Computed values

When W_Zr in m-ZrO2 (charge +1, spin 1/2, about C1 symmetry, nucleus: Zr with 7 O at 2.05 to 2.27 Å, 3.44 Å from the atom with the most spin) is calculated with DFT-HSE06, the net spin on the atom (in its Voronoi cell) is 0.007 electrons, the net s spin on the atom (in its PAW sphere) is 0.003 electrons, the net p spin on the atom (in its PAW sphere) is 0.001 electrons and the net d spin on the atom (in its PAW sphere) is 0.004 electrons.
When an In atom (with a share of the trapped electrons; neighbours O at 2.13, 2.15, 2.16 and 2.18 Å; nearest metal Ga at 2.55 Å; 2.09 Å from the defect) at an O vacancy (charge 0; the missing O was bonded to 2 In and 1 Ga; nearest metals Ga at 1.4 Å, In at 2.1 Å, In at 2.5 Å, Ga at 2.9 Å and Ga at 3.3 Å) in amorphous indium gallium oxide with an atomic In:Ga ratio of 1:2 is calculated with r²SCAN ΔSCF (remark: not checked against measurements; a learned potential made the glass), the core-level In 3d binding-energy shift (relative to its element's mean in the defect-free film) is -0.78 eV.
When an F atom (bonded to C; F-C 1.30 Å; one of 2 alike) of intact adsorbed hexafluorobutadiene on bare β-Si3N4 (0001) surface (adsorbate coverage of 0.67 per nm²) is calculated with r²SCAN ΔSCF on r²SCAN+rVV10 geometries (remark: not checked against measurements; the surface is metastable, as it has a lower form; at best metastable, as a reacted form is lower; less sure, as electrons probably drifted into a level that the hole pulls down), the core-level F 1s binding-energy shift (relative to F bonded to C in gaseous C4F6, F-C 1.31 Å) is 0.22 eV and the final-state (screening) part of the F 1s shift (relative to F bonded to C in gaseous C4F6, F-C 1.31 Å) is -0.96 eV.
When a single Ti adatom on H-terminated Si(111) (one H per surface Si atom) (any adsorbate–surface reaction included) is calculated with HSE06+D3(BJ)//r²SCAN+rVV10 (remark: the same calculation in r2SCAN+rVV10 missed its lab check; it reacts with the surface, and a lower structure may well be missing), the binding energy against the free atom (positive if bound) is 2.83 eV.
When an O atom (of a hydroxyl; neighbours Ga at 1.91 Å (which has 4 O), Zn at 1.96 Å (3 O), Zn at 2.18 Å (5 O); H at 1.008 Å; 1.01 Å from the defect) at an O vacancy holding two H (charge +2; as one H on metal and a hydroxyl; the missing O was bonded to 1 Ga and 3 Zn; nearest metals Zn at 1.7 Å, Zn at 2.0 Å, Zn at 2.9 Å, Ga at 3.0 Å and Zn at 3.1 Å) in amorphous Ga-Zn oxide (Ga:Zn = 1:2) is calculated with HSE06 ΔSCF on r²SCAN geometries (remark: a learned potential made the glass; includes a lasting rearrangement of the glass; without the cell's charged background, about 0.2 eV higher per unit of positive charge), the core-level O 1s binding-energy shift (relative to its element's mean in the defect-free film) is 1.38 eV.
We ran DFT-r2SCAN on the (V_Si–Ge_Si) defect complex in quartz (SiO2) (#154) (minimum-energy configuration at every charge state) (remark: depends on the cell's size; not checked against measurements) and found that its lowest principal value of the elastic dipole (positive if it expands the crystal) (charge 0) is -19.5 eV, its middle principal value of the elastic dipole (positive if it expands the crystal) (charge 0) is 4.3 eV and its highest principal value of the elastic dipole (positive if it expands the crystal) (charge 0) is 10.3 eV.
When an O atom (bonded to 1 In and 2 Ga at 1.86 to 2.05 Å) in amorphous 3:1:1 indium-gallium-zinc oxide (sample 7, generated by quenching, no defect introduced) is calculated with DFT-r2SCAN (remark: such values missed their lab check; a learned potential made the glass), the quadrupole coupling C_Q of ¹⁷O is 6.06 MHz and the field-gradient asymmetry η is 0.47.
When B_N in cubic BN (#216) (spin state with total moment 0 μB for defect charge +2 and 1 μB for defect charge +1) is calculated with DFT-HSE06 (remark: the spin is unsure; such values missed their lab check), the relaxation energy (charge +2, from the geometry of charge +1) is 0.75 eV, the Huang Rhys factor (charge +2, from the geometry of charge +1) is 8.7, the effective phonon energy (charge +2, along the +2/+1 configuration coordinate) is 78 meV, the relaxation energy (charge +1, from the geometry of charge +2) is 0.96 eV, the Huang Rhys factor (charge +1, from the geometry of charge +2) is 8.3 and the effective phonon energy (charge +1, along the +2/+1 configuration coordinate) is 110 meV.
When the reaction Si(CH3)2(OCH(CH2N(CH3)2)(CH3))* → Si(CH3)(OCH(CH2N(CH3)2)(CH3))* + CH3* on Ni(111) is calculated with optB88-vdW//rev-vdW-DF2 (remark: the same calculation in rev-vdW-DF2 missed its lab check), the activation barrier from the adsorbed reactant is 0.63 eV.
We ran r²SCAN+rVV10 on rev-vdW-DF2 geometries on an ordered monolayer of the alcohol C4H10O (R-OH → RO* + H*, R = butyl, H* on a surface anion) on bare tetragonal SrTiO3(001), SrO-ended (areal density 3.3 nm⁻², 1-molecule supercell) (remark: not checked against measurements) and found that its reaction energy per molecule (from the uncoated surface and the gas, negative if favourable) is -1.74 eV.
We ran rev-vdW-DF2 on r²SCAN+rVV10 geometries on one Br atom on free-standing graphene with a four-atom hole (one C and its three neighbours) (remark: r2SCAN+rVV10 missed the one such barrier measured; bonds of the sheet break open; partly strain, at r2SCAN+rVV10's lattice constant) and found that its barrier to pass through the sheet from where it lands is 1.23 eV, its energy relative to the free atom (at the transition state for passing through) is -0.15 eV, its energy relative to ½ Br2 (at the transition state for passing through) is 1.08 eV and its energy relative to an adatom on the pristine sheet (at the transition state for passing through) is 0.71 eV.
We ran optB88-vdW//rev-vdW-DF2 on HCOOH* → HCOO* + H* on Ru(0001) precovered with 0.6 cymene nm⁻² (1.59 nm² cell, cymene: p-cymene) (remark: not checked against measurements) and found that its reaction energy (each species adsorbed separately) is -1.10 eV.
We ran HSE06 on r²SCAN geometries on a Zn atom (neighbours O at 1.94, 1.99, 2.00 and 2.02 Å; nearest metal Zn at 2.83 Å; 3.67 Å from the defect) at an O vacancy (charge +1; the missing O was bonded to 2 In and 1 Zn; nearest metals In at 2.1 Å, Zn at 2.4 Å, Zn at 2.8 Å, Zn at 3.7 Å and Ga at 4.0 Å) in amorphous InGaZnO4 of low density (4.75 g/cm³) (remark: a learned potential made the glass; this form is never the stable one in HSE06) and found that its net s spin on the atom (in its PAW sphere) is 0.003 electrons, its net p spin on the atom (in its PAW sphere) is 0.002 electrons and its net d spin on the atom (in its PAW sphere) is 0.001 electrons.
When the etch step *AlF2 + HF(g) → *AlF2-F + H (on 1 O), where F is shared with Al (HF splitting its H-F bond; once the site has reacted with 2 HF) on clean alpha-Al2O3 (1-102) (in-plane cell area of 1.22 nm²) is calculated with r²SCAN+rVV10 (remark: the saddle covers only a later part of the step), the Al-F distance at the transition state (a bond that the reaction forms) is 2.77 Å and the F-H distance at the transition state (a bond that the reaction breaks) is 1.69 Å.
When gaseous Hf(tBu)Cl3 (name: (tert-butyl)trichlorohafnium) is calculated with binary-encounter-Bethe (BEB) theory on G0W0 levels//ωB97X-D3(BJ) (remark: not checked against measurements), the total electron-impact ionization cross section at 70 eV is 26.0 Å², the total electron-impact ionization cross section at 100 eV is 25.0 Å², the total electron-impact ionization cross section at 200 eV is 19.4 Å², the total electron-impact ionization cross section at 500 eV is 11.2 Å² and the total electron-impact ionization cross section at 1000 eV is 6.74 Å².
When heavily doped InP (F-43m) with 3.12% substitution of P by Cl ([Cl] = 6.1×10²⁰ cm⁻³) (periodic array of neutral dopants, at the undoped r2SCAN+rVV10 lattice, site symmetry m, no spin-orbit coupling) is calculated with LAK on r²SCAN geometries (remark: not checked against measurements; the host is distorted throughout the cell), the shift on doping of the lowest level into which the valence band edge splits is -0.203 eV, the spectral weight of the lowest level into which the valence band edge splits is 14 %, the shift on doping of the second-lowest level into which the valence band edge splits is -0.081 eV, the spectral weight of the second-lowest level into which the valence band edge splits is 60 %, the shift on doping of the third-lowest level into which the valence band edge splits is 0.211 eV and the spectral weight of the third-lowest level into which the valence band edge splits is 17 %.